{"formula": "monoclinic HfO2(-111) with a hydroxylated surface: terminal OH 2.3 nm⁻², bridging OH 2.3 nm⁻², H2O 2.3 nm⁻²", "case": "reaction O-H* + ZnEt2 → O-ZnEt* + C2H6 (first ligand exchange), 1.31 nm² surface cell", "xc": "r2SCAN+rVV10", "remark": "this method missed its lab check on barriers; other bonds change too", "activation barrier (from the adsorbed state) [eV]": 0.60, "transition-state energy (relative to the separated reactants) [eV]": -0.55, "reverse barrier (from the adsorbed products) [eV]": 1.14, "overall barrier (largest rise from any state to a later one, desorption included) [eV]": 0.60}
{"formula": "molybdenum silicide MoSi2", "sg": "I4/mmm", "case": "vacancy-mediated Sb diffusion, substitutional on the Si site, paired with V_Si", "xc": "optB86b-vdW on r2SCAN geometries", "remark": "not checked against measurements; activation energies built on it missed their lab check", "migration barrier (within the (001) plane) [eV]": 0.90, "upper bound on the migration barrier (in all three dimensions) [eV]": 1.64, "top of the highest hop in which the guest moves (above the lowest guest-vacancy pair) [eV]": 0.77}
{"formula": "reaction Ru(CH2CHCH2)2(cod)* + O* → Ru(cyclo[CCH2CH2CHCHCH2CH2CH])(CH2CHCH2)2* + OH* on Ru(0001) precovered with 7.5 O per nm²", "case": "1.59 nm² cell, cod: 1,5-cyclooctadiene", "xc": "harmonic transition-state theory on optB88-vdW//rev-vdW-DF2", "remark": "the same calculation in rev-vdW-DF2 missed its lab check on clean surfaces' barriers; the barrier may be too high, as the path starts above the reactants' lowest state; may be too fast, as any rise to the separated fragments isn't counted", "log10 of the forward rate constant in s⁻¹ (200 °C, per site at unit coverages)": -7.4, "log10 of the forward rate constant in s⁻¹ (300 °C, per site at unit coverages)": -3.9, "log10 of the forward rate constant in s⁻¹ (400 °C, per site at unit coverages)": -1.5}
{"formula": "a-InZnO (In:Zn = 1:5)", "case": "O atom (bonded to 1 In and 3 Zn; 3.10 Å from the defect) at an O vacancy holding two H (charge 0; as two H on metals; the missing O was bonded to 2 In and 2 Zn; nearest metals Zn at 2.1 Å, Zn at 2.1 Å, In at 2.2 Å, In at 2.8 Å and Zn at 3.2 Å)", "xc": "HSE06 on r2SCAN geometries", "remark": "such values missed their lab check; a learned potential made the glass", "quadrupole coupling C_Q of ¹⁷O [MHz]": 2.17}
{"formula": "reaction HfCp2* → Hf(cyclo[CCHCHCHCH])(Cp)* + H* on Hf/N-terminated HfN(100)", "xc": "harmonic transition-state theory on RPBE//rev-vdW-DF2", "log10 of the forward rate constant in s⁻¹ (200 °C)": 3.8, "log10 of the forward rate constant in s⁻¹ (300 °C)": 5.4, "log10 of the forward rate constant in s⁻¹ (400 °C)": 6.5, "log10 of the backward rate constant in s⁻¹ (300 °C, per site at unit coverages)": -2.6}
{"formula": "hydroxylated α-cristobalite SiO2(101) (single silanols, 4.9 OH/nm²)", "case": "band of the antisymmetric Hf-N stretch of N bonded to two C and Hf (mixed with the rock of CH3 bonded to N; symmetric N-C stretch of CH3 bonded to N; one mode per cell) at the reacting site after the step O-H* + HfCp(NMe2)3 → O-Hf(NMe2)3* + CpH, cell area 1.6 nm²", "xc": "GGA-PBEsol", "remark": "not checked against measurements; the product may have lower forms; rough, from few k-points", "infrared intensity (per cell, summed over both in-plane directions) [km/mol]": 43}
{"formula": "clean Si(001)-(2×1) under −1.5% biaxial strain", "case": "neutral Te atom on Si's site, 2.29 nm² surface cell", "xc": "r2SCAN+rVV10", "remark": "includes a rearrangement of the surface", "mean length of the Te atom's bonds to the host (in the top atomic layer) [Å]": 2.65, "mean length of the Te atom's bonds to the host (in the third atomic layer (under a dimer row)) [Å]": 2.59, "mean length of the Te atom's bonds to the host (in the fourth atomic layer (under a dimer row)) [Å]": 2.78}
{"formula": "clean InP(110)", "case": "surface In atom (bonded to 3 P, and to O of the adsorbate; 0.5 Å below the adsorbate-free surface's top heavy atom) beside intact adsorbed iPrOH, surface coverage 0.68 nm⁻²", "xc": "HSE06 ΔSCF on r2SCAN+rVV10 geometries", "remark": "its lab check passed, but had no case like this; its calibration, in a metal, may not carry over", "core-level In 3d5/2 binding energy (from the vacuum level of the adsorbate-free surface, calibrated to one measured line) [eV]": 449.31}